First-principles data

glassy InGaZnO4, O atom (bonded to 2 Ga and 1 Zn; 2.49 Å from the defect) at an O vacancy (charge 0; the missing O was bonded to 2 Ga and 2 Zn; nearest metals Ga at 1.4 Å, Zn at 1.6 Å, Zn at 2.3 Å, Ga at 2.4 Å and Zn at 3.5 Å) / DFT (r2SCAN) (remark: not checked against measurements; a learned potential made the glass; with the core hole its sign may differ) / initial-state O 1s binding-energy shift (relative to its element's mean in the defect-free film): 0.10 eV / initial-state O 1s binding-energy shift (relative to the same atom without the defect): 0.18 eV